At the rev-vdW-DF2 level, an ordered monolayer of the phosphonic acid C12H27O3P (R-PO(OH)2 → RPO3H* + H*, R = dodecyl, H* on a surface anion) on bare α-Al2O3(0001) (remark: not checked against measurements; a small difference, which magnifies errors; at one density or more, protons moved, so the layer isn't quite the equation's product; at one density or more, includes a rearrangement of the surface) shows a reaction energy per additional molecule as coverage goes from 2.56 to 3.41 nm⁻² (negative if favourable) of -2.8 eV and a reaction energy per additional molecule as coverage goes from 3.41 to 5.11 nm⁻² (negative if favourable) of -3.7 eV.
At the optB88-vdW//r2SCAN+rVV10 level, an inhibitor layer of butylsilane (bound by SiH3(nBu) → SiC4H10* + H2) on bare Ru(0001) (1.57 nm² cell) (remark: r2SCAN+rVV10 missed its lab check on layers' densities and losses; some protons have moved) shows a ΔE_rxn per added molecule, 0 → 0.6 nm⁻² of -2.39 eV, a ΔE_rxn per added molecule, 0.6 → 1.3 nm⁻² of -2.43 eV, a ΔE_rxn per added molecule, 1.3 → 1.9 nm⁻² of -2.49 eV, a ΔE_rxn per added molecule, 1.9 → 2.5 nm⁻² of -2.48 eV, a ΔE_rxn per added molecule, 2.5 → 4.4 nm⁻² of -2.08 eV and a ΔE_rxn per added molecule, 4.4 → 5.1 nm⁻² of -2.12 eV.
According to optB88-vdW on rev-vdW-DF2 geometries, an ordered monolayer of the thiol C11H24S (R-SH → RS* + H*, R = undecyl, H* on a surface anion) on TiO2(101) (anatase, clean surface) (remark: not checked against measurements; a small difference, which magnifies errors; at one density or more, protons moved, so the layer isn't quite the equation's product) has a reaction energy per additional molecule as coverage goes from 2.58 to 3.45 nm⁻² (negative if favourable) of -1.7 eV and a reaction energy per additional molecule as coverage goes from 3.45 to 5.17 nm⁻² (negative if favourable) of -2.1 eV.
According to r2SCAN+rVV10, an inhibitor layer of acetic acid (bound by AcOH → C2H3O2* + ½ H2) on pristine TiN(100) (1.78 nm² supercell) (remark: this method missed its lab check on layers' densities and losses) has a ΔE_rxn per added molecule, 0 → 0.6 nm⁻² of -2.52 eV, a ΔE_rxn per added molecule, 0.6 → 1.1 nm⁻² of -2.57 eV, a ΔE_rxn per added molecule, 1.1 → 1.7 nm⁻² of -2.55 eV, a ΔE_rxn per added molecule, 1.7 → 2.2 nm⁻² of -2.58 eV, a ΔE_rxn per added molecule, 2.2 → 3.4 nm⁻² of -2.57 eV and a ΔE_rxn per added molecule, 3.4 → 3.9 nm⁻² of -2.56 eV.
At the HSE06-D3(BJ)//r2SCAN+rVV10 level, an inhibitor layer of (dimethylamino)dimethyl(octyl)silane (bound by SiMe2(nOct)(NMe2) + H* → SiC10H23* + C2H7N) on methylated amorphous SiO2 (a model of SiOCH), with 2.8 Si-CH3 and 1.4 OH per nm² (1.45 nm² cell) (remark: r2SCAN+rVV10 missed its lab check on layers' densities and losses; one more molecule would fit; one patch of a glass that a learned potential made; the slab may have a lower form) shows a ΔE_rxn per added molecule, 0 → 0.7 nm⁻² of -1.46 eV and a ΔE_rxn per added molecule, 0.7 → 1.4 nm⁻² of -0.25 eV.
At the rev-vdW-DF2//r2SCAN+rVV10 level, an inhibitor layer of 1,2,4-triazole (bound by triazole → C2H2N3* + ½ H2) on clean (111) facet of Cu (1.48 nm² supercell) (remark: r2SCAN+rVV10 missed its lab check on layers' densities and losses) shows a ΔE_rxn per added molecule, 4 → 4.7 nm⁻² of -0.67 eV, a ΔE_rxn per added molecule, 4.7 → 5.4 nm⁻² of -0.12 eV and a ΔE_rxn per added molecule, 5.4 → 6.1 nm⁻² of 0.37 eV.
According to optB88-vdW on rev-vdW-DF2 geometries, an ordered monolayer of the phosphonic acid C6H7O3P (R-PO(OH)2 → RPO3H* + ½ H2, R = phenyl) on bare Mo(110) (remark: not checked against measurements; a small difference, which magnifies errors) has a reaction energy per additional molecule as coverage goes from 3.58 to 4.09 nm⁻² (negative if favourable) of -3.6 eV and a reaction energy per additional molecule as coverage goes from 4.09 to 4.77 nm⁻² (negative if favourable) of -4.5 eV.
According to rev-vdW-DF2//r2SCAN+rVV10, an inhibitor layer of methoxytrimethylsilane (bound by SiMe3(OMe) + H* → SiC3H9* + CH4O) on a-HfO2 (6.7 OH/nm²) (1.19 nm² supercell) (remark: r2SCAN+rVV10 missed its lab check on layers' densities and losses; one patch of a glass that a learned potential made) has a ΔE_rxn per added molecule, 0 → 0.8 nm⁻² of -0.37 eV, a ΔE_rxn per added molecule, 0.8 → 1.7 nm⁻² of -0.40 eV, a ΔE_rxn per added molecule, 1.7 → 2.5 nm⁻² of -0.12 eV and a ΔE_rxn per added molecule, 2.5 → 3.3 nm⁻² of 0.20 eV.